Simulation summary

Task: estimate the DFT-HSE06 result for tetragonal CdHgS4Zn2 (I-4, tetragonal).
Answer: calculated energy band gap 2.1 eV

Q: What does DFT-HSE06 give for orthorhombic CHf2N3Zr2 (Pmm2, orthorhombic) (in the Hf2Ti2CN3 lattice)?
A: The calculated energy band gap is 0.0 eV.

Q: What does PBE0 give for trigonal HgSe6Zn5 (P3m1, trigonal)?
A: The calculated energy band gap is 2.0 eV.

Task: estimate the DFT-PBEsol result for monoclinic Br3Cd2Cl3 (C2, monoclinic) (under 1 GPa pressure).
Answer: calculated energy band gap 2.3 eV

Q: What does DFT-HSE06 give for hexagonal NaO2Sc (P63/mmc, hexagonal)?
A: The calculated energy band gap is 5.8 eV.

Q: What does SCAN give for hexagonal FrInTe2 (P63/mmc, hexagonal) (in the FrLuTe2 lattice)?
A: The calculated energy band gap is 0.7 eV.

Q: What does r2SCAN+rVV10 give for PtN2 (Pa-3) (+1.5% uniaxial strain along [001], other dimensions held)?
A: The calculated energy band gap is 1.5 eV.

Q: What does DFT-r2SCAN give for orthorhombic Ba2O3Sr (Immm, orthorhombic) (-3% [010] uniaxial strain)?
A: The calculated energy band gap is 2.3 eV.

In the lab, NiP2 (C2/c) shows a band gap of 0.5 eV (monoclinic, polycrystal, thermal gap extrapolated to 0 K, resistivity vs temperature).
Task: estimate the MGGAC result for monoclinic nickel diphosphide (C2/c, monoclinic).
Answer: calculated energy band gap 0.6 eV

Q: What does PBEsol0 give for trigonal GaIn2PSb2 (P3m1, trigonal) (remark: doubtful: the k-mesh, or the interpolation on it, may be too coarse)?
A: The calculated energy band gap is 0.4 eV.

Task: estimate the HISS result for monoclinic Na2NiO4Zn (P2/m, monoclinic) (remark: doubtful).
Answer: calculated energy band gap 1.8 eV

Q: What does DFT-HSE06 give for orthorhombic Al3AsP2 (C222, orthorhombic)?
A: The calculated energy band gap is 2.0 eV.